First-principles data

r2SCAN run on C4Hf8N in R-3m, rhombohedral finished: absorption of a small sphere in water (400 to 700 nm) = 18 μm²/μm³, absorption of a small sphere in water (700 to 1350 nm) = 7.0 μm²/μm³
r²SCAN+rVV10 run on AsAuGeSn in R3m, rhombohedral finished: absorption of a small sphere in water (400 to 700 nm) = 16 μm²/μm³, absorption of a small sphere in water (700 to 1350 nm) = 8.7 μm²/μm³
r2SCAN run on Ti3P in I-4 finished: absorption of a small sphere in water (400 to 700 nm) = 16 μm²/μm³, absorption of a small sphere in water (700 to 1350 nm) = 4.4 μm²/μm³
r2SCAN run on Rh2Ti3Zn in P-3m1, trigonal finished: absorption of a small sphere in water (400 to 700 nm) = 15 μm²/μm³, absorption of a small sphere in water (700 to 1350 nm) = 4.7 μm²/μm³
r2SCAN run on CoFeHfTi in F-43m, cubic finished: absorption of a small sphere in water (400 to 700 nm) = 11 μm²/μm³, absorption of a small sphere in water (700 to 1350 nm) = 5.4 μm²/μm³
r2SCAN run on AgBa2In in P21/m, monoclinic finished: absorption of a small sphere in water (400 to 700 nm) = 29 μm²/μm³, absorption of a small sphere in water (700 to 1350 nm) = 7.4 μm²/μm³
r2SCAN run on Ge4Mg2Pt4Sr in I-42m, tetragonal finished: absorption of a small sphere in water (400 to 700 nm) = 13 μm²/μm³, absorption of a small sphere in water (700 to 1350 nm) = 4.1 μm²/μm³
r2SCAN run on Ir8Y3Zn in R3m, rhombohedral finished: absorption of a small sphere in water (400 to 700 nm) = 12 μm²/μm³, absorption of a small sphere in water (700 to 1350 nm) = 3.1 μm²/μm³
r2SCAN run on Y4SiAs2Se in I-4m2 finished: absorption of a small sphere in water (400 to 700 nm) = 13 μm²/μm³, absorption of a small sphere in water (700 to 1350 nm) = 7.2 μm²/μm³
r2SCAN run on Nb14SbTa in P4/mmm, tetragonal finished: absorption of a small sphere in water (400 to 700 nm) = 13 μm²/μm³, absorption of a small sphere in water (700 to 1350 nm) = 3.9 μm²/μm³
r2SCAN run on Fe6GeIr in R-3m, rhombohedral finished: absorption of a small sphere in water (400 to 700 nm) = 16 μm²/μm³, absorption of a small sphere in water (700 to 1350 nm) = 4.5 μm²/μm³
r2SCAN run on MnPV in P-62m, hexagonal finished: absorption of a small sphere in water (400 to 700 nm) = 15 μm²/μm³, absorption of a small sphere in water (700 to 1350 nm) = 3.8 μm²/μm³
r2SCAN run on Mo4Nb3Ta in Pmmm, orthorhombic finished: absorption of a small sphere in water (400 to 700 nm) = 12 μm²/μm³, absorption of a small sphere in water (700 to 1350 nm) = 3.8 μm²/μm³
r2SCAN run on Ag2Cu4Y3 in C2/m, monoclinic finished: absorption of a small sphere in water (400 to 700 nm) = 31 μm²/μm³, absorption of a small sphere in water (700 to 1350 nm) = 3.4 μm²/μm³
r2SCAN run on B4Ir4Sr in P42/n, tetragonal finished: absorption of a small sphere in water (400 to 700 nm) = 12 μm²/μm³, absorption of a small sphere in water (700 to 1350 nm) = 4.7 μm²/μm³
r2SCAN run on Dy2Ge2In in P4/mbm, tetragonal finished: absorption of a small sphere in water (400 to 700 nm) = 12 μm²/μm³, absorption of a small sphere in water (700 to 1350 nm) = 4.5 μm²/μm³
r2SCAN run on WMoC2 in Pmm2 finished: absorption of a small sphere in water (400 to 700 nm) = 5.3 μm²/μm³, absorption of a small sphere in water (700 to 1350 nm) = 2.8 μm²/μm³
r2SCAN run on AgMg8Pt2 in Imm2, orthorhombic finished: absorption of a small sphere in water (400 to 700 nm) = 20 μm²/μm³, absorption of a small sphere in water (700 to 1350 nm) = 3.1 μm²/μm³
r²SCAN+rVV10 run on La6Si2Te3S in C2/m finished: absorption of a small sphere in water (400 to 700 nm) = 14 μm²/μm³, absorption of a small sphere in water (700 to 1350 nm) = 8.6 μm²/μm³
r2SCAN run on IrRuY2 in Fm-3m, cubic finished: absorption of a small sphere in water (400 to 700 nm) = 23 μm²/μm³, absorption of a small sphere in water (700 to 1350 nm) = 5.6 μm²/μm³
r2SCAN run on Mg5Zn6Al in Immm finished: absorption of a small sphere in water (400 to 700 nm) = 6.1 μm²/μm³, absorption of a small sphere in water (700 to 1350 nm) = 1.1 μm²/μm³
r2SCAN run on Ag12GaZn3 in P4/mmm, tetragonal finished: absorption of a small sphere in water (400 to 700 nm) = 27 μm²/μm³, absorption of a small sphere in water (700 to 1350 nm) = 1.2 μm²/μm³
r²SCAN+rVV10 run on AmTc2O8 in P-3m1 finished: absorption of a small sphere in water (400 to 700 nm) = 7.1 μm²/μm³, absorption of a small sphere in water (700 to 1350 nm) = 13 μm²/μm³
r2SCAN run on PrNiSi2 in Cmcm finished: absorption of a small sphere in water (400 to 700 nm) = 15 μm²/μm³, absorption of a small sphere in water (700 to 1350 nm) = 6.8 μm²/μm³
r2SCAN run on As3PS4Y8 in R-3m, rhombohedral finished: absorption of a small sphere in water (400 to 700 nm) = 8.7 μm²/μm³, absorption of a small sphere in water (700 to 1350 nm) = 31 μm²/μm³
r2SCAN run on Ag2Ge3Y2 in Cmcm, orthorhombic finished: absorption of a small sphere in water (400 to 700 nm) = 12 μm²/μm³, absorption of a small sphere in water (700 to 1350 nm) = 5.3 μm²/μm³
r2SCAN run on CuMnPd6 in Fm-3m, cubic finished: absorption of a small sphere in water (400 to 700 nm) = 16 μm²/μm³, absorption of a small sphere in water (700 to 1350 nm) = 4.2 μm²/μm³
r2SCAN run on Zr5Co2 in C2/c finished: absorption of a small sphere in water (400 to 700 nm) = 13 μm²/μm³, absorption of a small sphere in water (700 to 1350 nm) = 4.2 μm²/μm³
r2SCAN run on AuInPd3 in Cmcm, orthorhombic finished: absorption of a small sphere in water (400 to 700 nm) = 19 μm²/μm³, absorption of a small sphere in water (700 to 1350 nm) = 5.8 μm²/μm³
r2SCAN run on LaNiPtAl5 in Imm2 finished: absorption of a small sphere in water (400 to 700 nm) = 14 μm²/μm³, absorption of a small sphere in water (700 to 1350 nm) = 5.9 μm²/μm³
r2SCAN run on Y3Mg9Ag2 in Immm finished: absorption of a small sphere in water (400 to 700 nm) = 23 μm²/μm³, absorption of a small sphere in water (700 to 1350 nm) = 5.2 μm²/μm³
r2SCAN run on B3Ni7 in P63mc, hexagonal finished: absorption of a small sphere in water (400 to 700 nm) = 19 μm²/μm³, absorption of a small sphere in water (700 to 1350 nm) = 5.5 μm²/μm³